Formula & Symmetry & System & Theory & Remark & Result \\
\hline
HfZrTaSe6 & R3 & - & DFT-LDA & - & density of states within about 0.2 eV of the Fermi energy 0.372 states/eV per atom \\
TaCo4Cu & F-43m & (001) in-plane biaxial strain of +4.5% & EAM (force field) & - & V/N 12.8 Å³/atom \\
GaIn4AsBi4 & R3m & - & r²SCAN & - & mass density 6.761 g/cc; average nearest-neighbor distance ⟨dNN⟩ 2.810 Å; unit-cell parameter a 4.638 Å; unit-cell edge length c 56.95 Å; mean distance d_avg of the 4 nearest atoms from the Bi site 2.881 Å \\
Mn5B2 & C2/c & - & r²SCAN & doubtful & ΔHf -0.19 eV per atom \\
Pt2B & Pnnm & - & DFT-LDA & doubtful: it includes the strain energy of another functional's geometry & ΔHf -0.25 eV per atom \\
Ir7RhNi2 & P3m1 & - & GGA-PBEsol & - & V/N 13.4 Å³/atom \\
Tl2MgBr2Cl2 & I4/mmm & - & HSE & - & effective mass of electrons 0.47 m_e \\
6R-TaS2 & R3m & - & OFR2 & - & density of states within about 0.2 eV of the Fermi energy 0.594 states/eV per atom \\